Calculated properties

Formula  Symmetry  System  Theory  Result
diamond-cubic germanium (001)  -  film thickness: 10.1 Å, termination: H  MACE-MPA-0 (machine-learned potential)  surface energy relative to the bulk and H2 molecules 0.561 J/m²
PtPdSi2  Pmc21  (010) surface, 18.2 Å film  PET-OMAD-S (machine-learned potential)  surface energy 2.12 J/m²